SrAuZn11 (P-1), neutral Zn vacancy (next to 1 Au, 1 Sr and 12 Zn), 26-atom cell, from the pure elements by DFT-PBEsol (remark: doubtful) -> energy of formation 0.91 eV
VW2Si6 (I4/mmm), Ta substituting for V, 1 in 4 by rev-vdW-DF2 (remark: doubtful: it includes the strain energy of another functional's geometry) -> energy of substitution 0.21 eV
Fe5Ni6Ge (Immm), (001) surface, 5.2 Å film by DFT-PBEsol -> vacuum work function 4.81 eV
ordered Ge$_{0.125}$Si$_{0.875}$ (Cm), Mg substitutional on Si ($\mathrm{Mg_{Si}}$) (site 3 of 7), with 14.3% magnesium by mBJ -> theoretical HOMO-LUMO energy gap ΔE$_{HL}$ 0.000 eV
TaNb3Sn2O12 (P1) by DFT-HSE06 -> theoretical band-gap energy 2.72 eV
Zn3As2O8 (P-1) by DFT-HSE06 -> conduction-band effective mass 0.34 m_e
In$_{2}$SnO$_{5}$ (indium tin oxide) (Cmcm), Pb substitutional on In ($\mathrm{Pb_{In}}$), 1-in-8 replacement by DFT-r2SCAN -> energy of substitution 2.63 eV
Ba$_{3}$YSb$_{2}$O$_{9}$ (P$\bar{3}$m1), neutral O vacancy defect ($\mathrm{v_{O}}$) (next to 2 Sb), relative to the pure elements, supercell of 30 atoms by DFT-PBEsol -> energy of formation 2.98 eV
SrIrZn$_{2}$ intermetallic (R3m), La substitutional on Sr ($\mathrm{La_{Sr}}$), 1-in-8 replacement by DFT-HSE06 (remark: doubtful) -> average DOS within approximately ±0.4 eV of the Fermi level 0.377 states/eV per atom
Ta$_{4}$Rh$_{5}$ intermetallic (I4/mmm), (100) face, 4.2 Å thick layer by DFT-HSE06 -> theoretical band-gap energy 0.00 eV
ordered Sc$_{2}$In$_{0.5}$Al$_{0.5}$ (Amm2) by DFT-HSE06 -> average volume per atom 22.3 Å^3/atom
Cd$_{2}$HgS$_{2}$Te (I$\bar{4}$m2) by sX-LDA -> theoretical direct band gap 0.628 eV
Ni2In3 (P-3m1), Er substituting for In (11-fold site), 1 in 18 by MACE-MPA-0 (machine-learned potential) -> energy of substitution -0.46 eV
tetragonal perovskite cesium strontium chloride by BLYP -> theoretical band-gap energy 5.06 eV
mercury (P6$_{3}$/mmc), (0001) face, 13.3 Å thick layer by DFT-PBEsol -> E$_{surf}$ 0.31 J/m^2
CaAl2O4 (P21/m), Hf substituting for Al (site 2 of 2), 1 in 8 by DFT-PBEsol -> net spin magnetization integrated over the cell 1 μB, maximum atom-resolved spin moment 0.106 μB
SrMg$_{4}$La$_{5}$ intermetallic (P4/mmm), neutral Mg vacancy defect ($\mathrm{v_{Mg}}$) (site 1 of 2), supercell of 40 atoms by DFT-PBEsol -> average DOS within approximately ±0.4 eV of the Fermi level 1.239 states/eV per atom
Pd$_{8}$AuZn$_{2}$ intermetallic (C2/m), (001) face, 17.8 Å thick layer by DFT-r2SCAN -> vacuum work function 4.65 eV
MnPdNi$_{4}$ intermetallic (F$\bar{4}$3m) by PBEsol+DMFT -> largest lasting magnetic moment of any d shell in the paramagnetic regime 3.794 μB, largest unscreened (instantaneous) d-shell local moment 3.906 μB
W$_{3}$Al$_{8}$ intermetallic (C2/m), (100) face, 8.9 Å thick layer by HSE03 (remark: doubtful: it includes the strain energy of another functional's geometry) -> E$_{surf}$ 2.54 J/m^2
Ni$_{3}$Ge (nickel germanide), film, in (100) orientation,, thickness ~9 Å, Cu replacing the outermost Ni atoms by DFT-HSE06 -> vacuum work function 4.62 eV
Ba$_{2}$NiF$_{6}$ (barium nickel fluoride), film, in (0001) orientation,, with a thickness of about 9 Å, orientation given in the ordered crystal's own axes by DFT-HSE06 -> electron affinity χ 0.47 eV
CoCu (R3m), Au substituting for Cu (site 4 of 4), 25% Au by DFT (LDA) -> average DOS within approximately ±0.4 eV of the Fermi level 0.970 states/eV per atom, electron spin polarization in an energy window around E$_{F}$ -59.38 %, net spin magnetization integrated over the cell 6.036 μB, maximum atom-resolved spin moment 1.586 μB
BiTe2 (C2/m), sheet, 2 layers by HISS -> conduction-band effective mass 0.34 m_e
Na$_{2}$TiNi$_{2}$S$_{4}$ (sodium titanium nickel sulfide) (P$\bar{1}$) by BEEF-vdW -> average DOS within approximately ±0.4 eV of the Fermi level 0.634 states/eV per atom
RaThN$_{2}$ (radium thorium nitride) (P6$_{3}$/mmc), neutral N vacancy defect ($\mathrm{v_{N}}$), supercell of 32 atoms by r²SCAN+D3(BJ)-ATM (remark: doubtful) -> net spin magnetization integrated over the cell 0.223 μB, maximum atom-resolved spin moment 0.027 μB
Sc$_{3}$AlO$_{6}$ (scandium aluminum oxide) (C2/m), Ti substitutional on Sc ($\mathrm{Ti_{Sc}}$) (5-fold site), 1-in-12 replacement by optPBE-vdW -> net spin magnetization integrated over the cell 1 μB, maximum atom-resolved spin moment 0.836 μB
TiCo$_{2}$P$_{2}$ (titanium cobalt phosphide) (P$\bar{3}$m1), Fe substitutional on Co ($\mathrm{Fe_{Co}}$), with 25% iron by DFT-r2SCAN -> average DOS within approximately ±0.4 eV of the Fermi level 0.733 states/eV per atom
FeCo$_{14}$Ge (iron cobalt germanide) (P4/mmm), neutral Co vacancy defect ($\mathrm{v_{Co}}$) (site 2 of 5), relative to the pure elements, supercell of 32 atoms by PET-OMat-S (machine-learned potential) -> energy of formation 1.88 eV
CoTi$_{2}$Si$_{2}$ (cobalt titanium silicide) (P4/mbm), (100) face, 11.8 Å thick layer by DFT-PBEsol -> average DOS within approximately ±0.2 eV of the Fermi level 0.550 states/eV per atom
In$_{5}$GaAl$_{2}$N$_{4}$P$_{4}$ (Pm) by DFT-r2SCAN -> enthalpy of formation -0.34 eV/atom
SrZrTeO$_{6}$ (P312), Hf substitutional on Zr ($\mathrm{Hf_{Zr}}$), 1-in-6 replacement by HISS -> theoretical widest gap in the density of states around E$_{F}$ 5.750 eV, theoretical HOMO-LUMO energy gap ΔE$_{HL}$ 5.750 eV